When BiNbBr8 [C2/m, no. 12] is calculated with PET-OMat-S+D3(BJ) (machine-learned potential), the frequency of the lowest Γ-point optical mode (negative values denote imaginary frequencies) is 28.86 cm⁻¹. We ran MACE-MPA-0 (machine-learned potential) on Ta2W3Nb [Cmm2, no. 35] and found that its frequency of the lowest Γ-point optical mode (negative values denote imaginary frequencies) is 47.38 cm⁻¹. When ordered KTa0.5Nb0.5O3 [Fm-3m, no. 225] is calculated with r²SCAN (remark: doubtful: two programs disagree under PBEsol), the frequency of the lowest Γ-point optical mode (negative values denote imaginary frequencies) is -139.0 cm⁻¹. When ordered MgS0.5Se0.5 [R3m, no. 160] is calculated with PBEsol, the frequency of the lowest Γ-point optical mode (negative values denote imaginary frequencies) is 65.25 cm⁻¹. We ran MACE-MPA-0 (machine-learned potential) on W3Pt2Si4 [C2/m, no. 12] and found that its frequency of the lowest Γ-point optical mode (negative values denote imaginary frequencies) is 76.12 cm⁻¹. We ran PET-MAD-S 1.6 (machine-learned potential) on Li4AgF5 [R-3m, no. 166] and found that its frequency of the lowest Γ-point optical mode (negative values denote imaginary frequencies) is 56.53 cm⁻¹. We ran PET-OMAD-S (machine-learned potential) on Al3PAs2 [P3m1, no. 156] and found that its frequency of the lowest Γ-point optical mode (negative values denote imaginary frequencies) is 60.20 cm⁻¹. We ran SevenNet-0 (machine-learned potential) on RuPtO4 [Cmmm, no. 65] and found that its frequency of the lowest Γ-point optical mode (negative values denote imaginary frequencies) is 110.2 cm⁻¹. When zinc-blende cadmium telluride [F-43m, no. 216] (under biaxial strain of +3% in the (111) plane) is calculated with r²SCAN, the frequency of the lowest Γ-point optical mode (negative values denote imaginary frequencies) is 125.4 cm⁻¹. When RuCu [R-3m, no. 166] is calculated with PBEsol, the frequency of the lowest Γ-point optical mode (negative values denote imaginary frequencies) is 136.3 cm⁻¹. We ran SevenNet-0 (machine-learned potential) on ordered Hf0.5Ti0.5WSi2 [Pm, no. 6] and found that its frequency of the lowest Γ-point optical mode (negative values denote imaginary frequencies) is 71.34 cm⁻¹. When ordered Sn0.5Si0.5O2 [P-6m2, no. 187] is calculated with SevenNet-l3i5+D3(BJ) (machine-learned potential), the frequency of the lowest Γ-point optical mode (negative values denote imaginary frequencies) is -123.9 cm⁻¹. When Li5NCl2 [R-3m, no. 166] (pressure: 12 GPa) is calculated with PET-MAD-S 1.6+D3(BJ) (machine-learned potential), the frequency of the lowest Γ-point optical mode (negative values denote imaginary frequencies) is 155.4 cm⁻¹. We ran PET-OMat-S (machine-learned potential) on Ti2PtAg [P4/mmm] and found that its frequency of the lowest Γ-point optical mode (negative values denote imaginary frequencies) is 77.84 cm⁻¹. We ran PBE on SiGe [R-3m] (+2% uniaxial strain along [11-20]) and found that its frequency of the lowest Γ-point optical mode (negative values denote imaginary frequencies) is 82.91 cm⁻¹. We ran PET-OMat-S (machine-learned potential) on TiTa2NbO8 [Pmmm, no. 47] and found that its frequency of the lowest Γ-point optical mode (negative values denote imaginary frequencies) is 51.88 cm⁻¹. We ran PBEsol on ScAl5N6 [P3m1, no. 156] and found that its frequency of the lowest Γ-point optical mode (negative values denote imaginary frequencies) is 86.47 cm⁻¹, its average ε_∞ is 5.088, its direction-averaged n(0) is 2.256 and its double refraction (n_e − n_o) is 0.004. When In5GaPAs5 [P3m1, no. 156] is calculated with MACE-MPA-0 (machine-learned potential), the frequency of the lowest Γ-point optical mode (negative values denote imaginary frequencies) is 27.82 cm⁻¹. We ran Tersoff (force field) on Ge5Si [Imm2, no. 44] and found that its frequency of the lowest Γ-point optical mode (negative values denote imaginary frequencies) is 134.1 cm⁻¹. We ran rigid-ion Morse (force field) on ordered Zr0.5Ti0.5O2 [I-4m2, no. 119] (+1.5% uniaxial strain parallel to [001]) and found that its frequency of the lowest Γ-point optical mode (negative values denote imaginary frequencies) is 211.7 cm⁻¹. We ran MACE-MPA-0 (machine-learned potential) on ordered Mg0.25Zn0.75O [P3m1, no. 156] and found that its frequency of the lowest Γ-point optical mode (negative values denote imaginary frequencies) is 73.14 cm⁻¹. When PbSnSSe [R3m, no. 160] is calculated with PBEsol, the frequency of the lowest Γ-point optical mode (negative values denote imaginary frequencies) is 44.99 cm⁻¹. When cesium dichloroiodide (CsICl2) [R-3m, no. 166] (under +4.5% shear between [0001] and [1-100]) is calculated with MACE-MPA-0 (machine-learned potential), the frequency of the lowest Γ-point optical mode (negative values denote imaginary frequencies) is 24.47 cm⁻¹. We ran PBE on ordered ZnSe0.5Te0.5 [P3m1, no. 156] (under +1.5% shear between [11-20] and [1-100]) and found that its frequency of the lowest Γ-point optical mode (negative values denote imaginary frequencies) is 43.76 cm⁻¹.